Computed values

We ran RPBE//r²SCAN+rVV10 on the etch step *Al + *NH + HCl(g) + H2O(g) → *Al-Cl + *NH-H + H2O(g) (HCl splitting its H-Cl bond over Al and NH, with H2O as the proton's relay) on F/H-terminated AlN(10-10) (one F per surface Al, one H per surface N) (in-plane cell area of 0.93 nm²) (remark: not checked against measurements; a better way to the gas may need less) and found that its overall Ea (max. rise from any state to a later one, incl. desorption) is 2.60 eV.

When the etch step *AlF + *F → AlF2(g) (the Al is an adatom, and takes F from the terrace) on F-covered RuAl(110) (4.0 F/nm² on the terrace) (cell area 1.00 nm²) is calculated with RPBE//r²SCAN+rVV10 (remark: not checked against measurements; a higher saddle may lie on the way; its electronic state is in doubt; r2SCAN+rVV10's magnetism here may be an artefact; the open-shell product is less sure), the overall activation barrier including product desorption (maximum energy increase from any state to a subsequent one) is 2.60 eV.